Calculated properties

crystal	symmetry	system	theory	remark	result
La5Ge2Te	Fmmm	-	DFT (r2SCAN)	-	electronic DOS in a window of about ±0.4 eV centered on the Fermi energy 1.073 states/eV per atom
Hf3PtS8	-	neutral S vacancy (site 4 of 4) in a sheet, 36-atom cell	hybrid DFT (HSE06)	doubtful	E_vac − E_CBM 4.73 eV
NiZn13 (100)	C2/m	10.4-Å-thick slab	hybrid DFT (HSE06)	-	work function φ 4.46 eV
roquesite (CuInS2)	-	Pd-for-In substitution (PdIn), 1/8 substitution	DFT-PBEsol	-	calculated gap between the highest occupied and lowest unoccupied levels 0.000 eV
BiIn2GaS6 (010)	P2_1/m	3.8-Å-thick slab	HISS+SOC	-	calculated band gap 3.32 eV
Sc5Pd4Zn	P4/mmm	neutral antisite Sc on the Zn sublattice (ScZn), pure-element reservoirs, 40-atom supercell	DFT (r2SCAN)	-	formation energy E_f 1.83 eV
SrAg4 (100)	I4/mmm	8.6-Å-thick slab	DFT (r2SCAN)	doubtful	electronic DOS in a window of about ±0.2 eV centered on the Fermi energy 0.400 states/eV per atom
RbTl2InBr4	P2/m	-	hybrid DFT (HSE06)	-	calculated largest spacing between adjacent energy levels near the Fermi level 2.448 eV; calculated gap between the highest occupied and lowest unoccupied levels 2.448 eV